DFT results

* low-density amorphous InGaZnO₄ (5.53 g/cm³), O atom (bonded to 3 In; 2.77 Å from the defect) at an O vacancy holding two H (charge +2; as one H on metal and a hydroxyl; the missing O was bonded to 1 In, 1 Ga and 1 Zn; nearest metals Zn at 1.9 Å, In at 2.1 Å, Ga at 2.7 Å, Zn at 3.4 Å and Zn at 3.4 Å): LAK on r2SCAN geometries (remark: such values missed their lab check; a learned potential made the glass) C_Q(¹⁷O) 4.04 MHz
* amorphous Ga-Zn oxide (Ga:Zn = 1:1), O atom (bonded to 2 Ga and 1 Zn; 3.07 Å from the defect) at interstitial H (charge -1; as H on metal; nearest metals Zn at 1.7 Å, Zn at 1.8 Å, Ga at 2.5 Å, Zn at 3.1 Å and Ga at 3.3 Å): r²SCAN (remark: such values missed their lab check; a learned potential made the glass; usually not the lowest form at this charge) C_Q(¹⁷O) 5.53 MHz, asymmetry ηQ of the quadrupole coupling tensor 0.64
* amorphous In-Ga-Zn oxide (In:Ga:Zn = 1:3:2), O atom (bonded to 3 Ga; 2.71 Å from the defect) at an O vacancy holding two H (charge +2; as one H on metal and a hydroxyl; the missing O was bonded to 2 Ga and 1 Zn; nearest metals Ga at 1.9 Å, Ga at 2.0 Å, Zn at 2.9 Å, Ga at 3.3 Å and Ga at 3.3 Å): LAK on r2SCAN geometries (remark: such values missed their lab check; a learned potential made the glass) C_Q(¹⁷O) 5.75 MHz